Calculated properties

Crystal; Space group; Functional; Remark; Formation energy [eV per atom]
Mg3BeN2O; P4/mmm; MACE-MPA-0+D3(BJ) (machine-learned potential); -; -1.50
Ti3Ru3C2N4; P3m1; r2SCAN+SOC; -; -0.62
Li2H4O2BrI; Pmm2; DFT-LDA; -; -1.46
HfSnO; P3m1; r2SCAN+rVV10; -; -1.65
PtMn3B2; Fmm2; optB86b-vdW; doubtful: it includes the strain energy of another functional's geometry; -0.17
ordered Ga0.5Al0.5As0.25P0.5Sb0.25; Cmm2; r²SCAN; -; -0.46
LaPtGe2Sn; I4mm; OFR2; -; -0.72
RbPS3; Immm; GGA-PBEsol; -; -0.71
ordered Mg0.25Cd0.25Hg0.5S; P3m1; r2SCAN-L; -; -0.67
ordered Cd0.5Zn0.5GeAs2; I-4; GGA-PBEsol; -; -0.08
LiRbTe; F-43m; PET-OMAD-S (machine-learned potential); -; -0.78
Ti3RuAl2N2; P3m1; PET-MAD-S 1.6 (machine-learned potential); -; -0.96
CaAuCuSi2; I-4m2; r²SCAN; -; -0.48
La2PdAgGe2; P-6m2; r2SCAN+SOC; -; -0.86
Mo3W2Ru; P4/mmm; GGA-PBEsol; -; 0.12
WSiC2; R3m; HSE; doubtful: it includes the strain energy of another functional's geometry; 0.36
SrSiNb2O8; C2/m; HSE; -; -2.78
CSi2Ge2; Cm; PET-MAD-S 1.6 (machine-learned potential); -; 0.27
TiMo3S2Se6; P3m1; HSE06+D3(BJ); -; -0.91
AlSiCN; P3m1; r²SCAN; -; -0.99
ordered Hf0.5Ti0.5Zn; Fm-3m; r²SCAN; -; -0.22
TiSi5C6; R3; GGA-PBEsol; -; -0.18
HfSe2I2; C2/m; r2SCAN+D3(BJ)-ATM; -; -1.11
AuAsSe4; P-1; PET-OMat-S+D3(BJ) (machine-learned potential); -; 0.11